Simulation summary

| Crystal | System | Functional | Electron affinity χ [eV] |
|---|---|---|---|
| MoS4W | two-dimensional crystal, +1% in-plane biaxial strain | HSE06 | 4.18 |
| indium monosulfide | two-dimensional crystal | PBE+D3(BJ)+SOC | 4.54 |